{"compound": "trigonal tristrontium diarsenide", "space_group": "#164", "method": "LDA", "bulk modulus [GPa]": 41}